## Fr3OAt (P63/mmc)
r²SCAN+rVV10 results
main component Vzz of the EFG tensor at At: -1.49 ×10²¹ V/m²
EFG asymmetry parameter η at the At site: 0.00

## Ba3CuAu2 (Pnma)
r2SCAN results
Ba 5d PDOS at EF (states/eV/Ba atom): 0.86
Cu 3d PDOS at EF (states/eV/Cu atom): 0.077
Au 5d PDOS at EF (states/eV/Au atom): 0.045